Computed values

tungsten titanium selenide (WTiSe4) (P-3m1) by PBE+D3(BJ) => formation energy from the elements -0.76 eV per atom
SnGeO4 (P2_1/c), -1% biaxial strain in the (001) plane by HSE06@PBE => calculated bandgap 2.97 eV
Ta2MoCd (Fm-3m) by PBE => lowest zone-centre optic mode frequency (negative when imaginary) 108.3 cm-1
CuPt-ordered Ga2PAs (R3m), +1% uniaxial strain along [11-20] by GFN1-xTB (tight binding) => atomic volume 23.3 Å³ per atom
copper indium gallium oxide (Cu2InGaO4) (P2/m) by PET-MAD-S 1.6 (machine-learned potential) (remark: without LO-TO splitting) => highest-frequency Γ mode without LO–TO splitting 687 cm-1
Co3PdPt3 intermetallic (R3) by PBE => net magnetization 0.98 μB per atom
zirconium titanium niobium nitride (ZrTi4Nb3N8) (R3m), at 10 GPa by r2SCAN => atomic volume 10.0 Å³ per atom
V3O2F4 (Pmn2_1) by PBE (remark: doubtful: the gap is so narrow that the bands may be inverted) => CBM effective mass 2.91 m0
Ge4OS3 (Pm), -2.4% uniaxial strain along [010], other dimensions held by HSE06@PBE (remark: doubtful: differences from other cells or methods may come from unequal k-meshes, smearings or other settings) => calculated bandgap 1.11 eV
tin zinc sulfide (SnZn5S6) (P3m1) by PBEsol => formation energy from the elements -0.69 eV per atom
GeS (Fm-3m), on the lattice of GeSe by r2SCAN => calculated bandgap 0.36 eV [experimental value: unstrained GeS (B16, Pnma): band gap 1.77 eV]
barium silver zirconium telluride (BaAg2ZrTe4) (Cmm2), +3% uniaxial strain along [100] by r2SCAN => calculated direct gap Eg,dir 1.645 eV
AlGa6P3As4 (R3m), +2% biaxial strain in the (0001) plane by SevenNet-l3i5 (machine-learned potential) => atomic volume 23.1 Å³ per atom
TiMoRhCo intermetallic (Pmmm), at 7.5 GPa by PBE => atomic volume 13.5 Å³ per atom
Ga3NAs2 (Imm2) by PBEsol+D3(BJ) => calculated bandgap 0.00 eV
Nb5Cr4Ni4Ge (I4/mcm) by PBE => formation energy from the elements 0.01 eV per atom